Simulation summary

Formula; Space group; Case; Method; Substitution energy [eV]
monoclinic C4Hf8N3; C2/m; point defect Ti_Hf (next to 4 C and 1 N), 1 out of 16; DFT (r2SCAN); 0.19
Ti3Cu; Pm-3m; W substituting for Ti, 1 in 24; PET-OMat-S (machine-learned potential); 0.20